formula	case	method	remark	E_des [eV]
otherwise clean InP(111)A-2×2	reaction H* → H(g) (desorption of a radical) at a surface In atom, a neighbouring P bears nothing, 1.80 nm² cell	r2SCAN+rVV10	not checked against measurements	1.42
otherwise clean α phase of the c(4×4) reconstruction of GaAs(001)	reaction Cl* → Cl(g) (desorption of a radical) at a surface Ga atom, a neighbouring As bears nothing, the dimer is the middle one of its block, 1.28 nm² cell	HSE06-D3(BJ)//r2SCAN+rVV10	not checked against measurements; its electronic state is in doubt	3.00